Computed values

Compound  Space group  Case  Theory  Remark  Principal ¹H hyperfine value (smallest in size) [MHz]  Principal ¹H hyperfine value (middle in size) [MHz]  Principal ¹H hyperfine value (largest in size) [MHz]
alpha-quartz SiO2  P3221  F on O's site next to interstitial H, charge -1, spin 1/2, about C1 symmetry, nucleus: H with 2 Si at 1.63 to 1.82 Å, part of the defect, 1.82 Å from the atom with the most spin  HSE06  this charge is never the stable one  395  401  407